{"compound": "IrFe₇", "space_group": "I4/mmm", "method": "DFT (r2SCAN)", "imaginary part of the interband dielectric function at 0.5 eV": 89, "imaginary part of the interband dielectric function at 0.75 eV": 59, "imaginary part of the interband dielectric function at 1 eV": 41, "imaginary part of the interband dielectric function at 1.25 eV": 32, "imaginary part of the interband dielectric function at 1.5 eV": 27, "imaginary part of the interband dielectric function at 2 eV": 21}
{"compound": "Sn₂CuPtLa", "space_group": "P4/nmm", "method": "DFT (r2SCAN)", "imaginary part of the interband dielectric function at 3 eV": 11, "imaginary part of the interband dielectric function at 5 eV": 7.8}
{"compound": "Pd8BiTe2", "space_group": "C2/m", "method": "DFT (r2SCAN)", "imaginary part of the interband dielectric function at 3 eV": 12, "imaginary part of the interband dielectric function at 5 eV": 6.0}
{"compound": "AlTeSe4", "space_group": "P2/m", "method": "r²SCAN+rVV10", "imaginary part of the interband dielectric function at 0.5 eV": 4.6, "imaginary part of the interband dielectric function at 0.75 eV": 5.2, "imaginary part of the interband dielectric function at 1 eV": 4.9, "imaginary part of the interband dielectric function at 1.25 eV": 2.9, "imaginary part of the interband dielectric function at 1.5 eV": 3.8, "imaginary part of the interband dielectric function at 2 eV": 7.6}
{"compound": "PdYBC", "space_group": "P4/nmm", "method": "DFT (r2SCAN)", "imaginary part of the interband dielectric function at 3 eV": 12, "imaginary part of the interband dielectric function at 5 eV": 5.6}
{"compound": "CuPtPdLa₂", "space_group": "P2₁/m", "method": "DFT (r2SCAN)", "imaginary part of the interband dielectric function at 0.5 eV": 68, "imaginary part of the interband dielectric function at 0.75 eV": 49, "imaginary part of the interband dielectric function at 1 eV": 34, "imaginary part of the interband dielectric function at 1.25 eV": 25, "imaginary part of the interband dielectric function at 1.5 eV": 19, "imaginary part of the interband dielectric function at 2 eV": 12}
{"compound": "Al₄Au₆Ca", "space_group": "P6̄m2", "method": "DFT (r2SCAN)", "imaginary part of the interband dielectric function at 3 eV": 9.9, "imaginary part of the interband dielectric function at 5 eV": 4.7}
{"compound": "Zn₂AuSc", "space_group": "F4̄3m", "method": "DFT (r2SCAN)", "imaginary part of the interband dielectric function at 0.5 eV": 7.8, "imaginary part of the interband dielectric function at 0.75 eV": 19, "imaginary part of the interband dielectric function at 1 eV": 38, "imaginary part of the interband dielectric function at 1.25 eV": 36, "imaginary part of the interband dielectric function at 1.5 eV": 29, "imaginary part of the interband dielectric function at 2 eV": 11}
{"compound": "VW2B2", "space_group": "P4/mbm", "method": "DFT (r2SCAN)", "imaginary part of the interband dielectric function at 3 eV": 15, "imaginary part of the interband dielectric function at 5 eV": 13}
{"compound": "Al₆Pd₅Mg", "space_group": "Cmmm", "method": "DFT (r2SCAN)", "imaginary part of the interband dielectric function at 0.5 eV": 84, "imaginary part of the interband dielectric function at 0.75 eV": 32, "imaginary part of the interband dielectric function at 1 eV": 13, "imaginary part of the interband dielectric function at 1.25 eV": 7.5, "imaginary part of the interband dielectric function at 1.5 eV": 6.3, "imaginary part of the interband dielectric function at 2 eV": 12}
{"compound": "Sc3NiC4", "space_group": "Immm", "method": "DFT (r2SCAN)", "imaginary part of the interband dielectric function at 3 eV": 9.3, "imaginary part of the interband dielectric function at 5 eV": 6.9}
{"compound": "Au₂Cu₃La", "space_group": "P6/mmm", "method": "DFT (r2SCAN)", "imaginary part of the interband dielectric function at 3 eV": 10, "imaginary part of the interband dielectric function at 5 eV": 5.8}
{"compound": "SnInY₂", "space_group": "P2₁/m", "method": "DFT (r2SCAN)", "imaginary part of the interband dielectric function at 0.5 eV": 26, "imaginary part of the interband dielectric function at 0.75 eV": 23, "imaginary part of the interband dielectric function at 1 eV": 17, "imaginary part of the interband dielectric function at 1.25 eV": 11, "imaginary part of the interband dielectric function at 1.5 eV": 14, "imaginary part of the interband dielectric function at 2 eV": 14}
{"compound": "NbRh4Pt4", "space_group": "I4/mmm", "method": "DFT (r2SCAN)", "imaginary part of the interband dielectric function at 0.5 eV": 134, "imaginary part of the interband dielectric function at 0.75 eV": 79, "imaginary part of the interband dielectric function at 1 eV": 63, "imaginary part of the interband dielectric function at 1.25 eV": 47, "imaginary part of the interband dielectric function at 1.5 eV": 41, "imaginary part of the interband dielectric function at 2 eV": 32}
{"compound": "GeNb3O6", "space_group": "P63/mcm", "method": "DFT (r2SCAN)", "imaginary part of the interband dielectric function at 0.5 eV": 1.3, "imaginary part of the interband dielectric function at 0.75 eV": 1.2, "imaginary part of the interband dielectric function at 1 eV": 1.1, "imaginary part of the interband dielectric function at 1.25 eV": 0.70, "imaginary part of the interband dielectric function at 1.5 eV": 0.02, "imaginary part of the interband dielectric function at 2 eV": 0.68}
{"compound": "V2CrNi", "space_group": "P4/mmm", "method": "DFT (r2SCAN)", "imaginary part of the interband dielectric function at 3 eV": 29, "imaginary part of the interband dielectric function at 5 eV": 11}
{"compound": "Mg2CuAg", "space_group": "P4/mmm", "method": "DFT (r2SCAN)", "imaginary part of the interband dielectric function at 0.5 eV": 21, "imaginary part of the interband dielectric function at 0.75 eV": 32, "imaginary part of the interband dielectric function at 1 eV": 14, "imaginary part of the interband dielectric function at 1.25 eV": 11, "imaginary part of the interband dielectric function at 1.5 eV": 13, "imaginary part of the interband dielectric function at 2 eV": 23}
{"compound": "Au₁₅Pd", "space_group": "P6̄m2", "method": "DFT (r2SCAN)", "imaginary part of the interband dielectric function at 0.5 eV": 24, "imaginary part of the interband dielectric function at 0.75 eV": 9.1, "imaginary part of the interband dielectric function at 1 eV": 5.5, "imaginary part of the interband dielectric function at 1.25 eV": 5.6, "imaginary part of the interband dielectric function at 1.5 eV": 6.9, "imaginary part of the interband dielectric function at 2 eV": 6.3}
{"compound": "Ca7Rh2Au2", "space_group": "Imm2", "method": "DFT (r2SCAN)", "imaginary part of the interband dielectric function at 0.5 eV": 64, "imaginary part of the interband dielectric function at 0.75 eV": 41, "imaginary part of the interband dielectric function at 1 eV": 31, "imaginary part of the interband dielectric function at 1.25 eV": 24, "imaginary part of the interband dielectric function at 1.5 eV": 22, "imaginary part of the interband dielectric function at 2 eV": 14}
{"compound": "Ir₅NiHf₆", "space_group": "Immm", "method": "DFT (r2SCAN)", "imaginary part of the interband dielectric function at 3 eV": 12, "imaginary part of the interband dielectric function at 5 eV": 14}
{"compound": "AlNi₉Sb₂", "space_group": "P4/mmm", "method": "DFT (r2SCAN)", "imaginary part of the interband dielectric function at 3 eV": 8.9, "imaginary part of the interband dielectric function at 5 eV": 8.8}
{"compound": "Ga₅Mg", "space_group": "Cm", "method": "DFT (r2SCAN)", "imaginary part of the interband dielectric function at 3 eV": 6.5, "imaginary part of the interband dielectric function at 5 eV": 1.3}
{"compound": "InRuEr₂", "space_group": "P4/mmm", "method": "DFT (r2SCAN)", "imaginary part of the interband dielectric function at 3 eV": 15, "imaginary part of the interband dielectric function at 5 eV": 9.9}
{"compound": "InCu₄Y", "space_group": "F4̄3m", "method": "DFT (r2SCAN)", "imaginary part of the interband dielectric function at 3 eV": 12, "imaginary part of the interband dielectric function at 5 eV": 7.7}
{"compound": "Cu₄MgCa₂Ge₃", "space_group": "P4̄m2", "method": "DFT (r2SCAN)", "imaginary part of the interband dielectric function at 3 eV": 9.8, "imaginary part of the interband dielectric function at 5 eV": 6.2}
{"compound": "Sn₂InRu", "space_group": "Cmcm", "method": "DFT (r2SCAN)", "imaginary part of the interband dielectric function at 0.5 eV": 25, "imaginary part of the interband dielectric function at 0.75 eV": 21, "imaginary part of the interband dielectric function at 1 eV": 25, "imaginary part of the interband dielectric function at 1.25 eV": 21, "imaginary part of the interband dielectric function at 1.5 eV": 22, "imaginary part of the interband dielectric function at 2 eV": 22}
{"compound": "Pt8Cu2In", "space_group": "C2/m", "method": "DFT (r2SCAN)", "imaginary part of the interband dielectric function at 0.5 eV": 120, "imaginary part of the interband dielectric function at 0.75 eV": 78, "imaginary part of the interband dielectric function at 1 eV": 63, "imaginary part of the interband dielectric function at 1.25 eV": 52, "imaginary part of the interband dielectric function at 1.5 eV": 44, "imaginary part of the interband dielectric function at 2 eV": 26}
{"compound": "IrRh₂W", "space_group": "Amm2", "method": "DFT (r2SCAN)", "imaginary part of the interband dielectric function at 3 eV": 43, "imaginary part of the interband dielectric function at 5 eV": 11}
{"compound": "MnRuAs", "space_group": "P-62m", "method": "DFT (r2SCAN)", "imaginary part of the interband dielectric function at 0.5 eV": 11, "imaginary part of the interband dielectric function at 0.75 eV": 29, "imaginary part of the interband dielectric function at 1 eV": 23, "imaginary part of the interband dielectric function at 1.25 eV": 19, "imaginary part of the interband dielectric function at 1.5 eV": 21, "imaginary part of the interband dielectric function at 2 eV": 20}
{"compound": "LaCa₂Si₆", "space_group": "P6/mmm", "method": "DFT (r2SCAN)", "imaginary part of the interband dielectric function at 0.5 eV": 95, "imaginary part of the interband dielectric function at 0.75 eV": 60, "imaginary part of the interband dielectric function at 1 eV": 46, "imaginary part of the interband dielectric function at 1.25 eV": 31, "imaginary part of the interband dielectric function at 1.5 eV": 16, "imaginary part of the interband dielectric function at 2 eV": 6.5}
{"compound": "CuPt₆Y₂B", "space_group": "R3̄m", "method": "DFT (r2SCAN)", "imaginary part of the interband dielectric function at 0.5 eV": 61, "imaginary part of the interband dielectric function at 0.75 eV": 41, "imaginary part of the interband dielectric function at 1 eV": 26, "imaginary part of the interband dielectric function at 1.25 eV": 23, "imaginary part of the interband dielectric function at 1.5 eV": 25, "imaginary part of the interband dielectric function at 2 eV": 25}
{"compound": "Al₄CuSc₅", "space_group": "P4/mmm", "method": "DFT (r2SCAN)", "imaginary part of the interband dielectric function at 0.5 eV": 44, "imaginary part of the interband dielectric function at 0.75 eV": 36, "imaginary part of the interband dielectric function at 1 eV": 34, "imaginary part of the interband dielectric function at 1.25 eV": 25, "imaginary part of the interband dielectric function at 1.5 eV": 23, "imaginary part of the interband dielectric function at 2 eV": 20}